Computed values

Q: What does SCAN give for ScZn3AlO6 [R3m, rhombohedral] (P = 1.5 GPa)?
A: The computed band-gap energy is 2.55 eV.

Task: estimate the PBEsol0 result for C3H6CrN2O6 [P2_1/m, monoclinic] ((001) in-plane biaxial strain of -2.25%, no out-of-plane cell relaxation).
Answer: computed band-gap energy 3.58 eV